First-principles data

Q: What does DFT-PBEsol give for a neutral Te vacancy defect (Vac_Te) (site 2 of 4) in Pb2SnSeTe2 (space group No. 1) (24-site supercell)?
A: The average outward breathing displacement of the defect's nearest neighbours is -0.118 Å and the max. displacement of host atoms is 0.253 Å.

Q: What does DFT-PBEsol give for BeCd4S5 (space group I-4)?
A: The volume is 22.1 A^3/atom.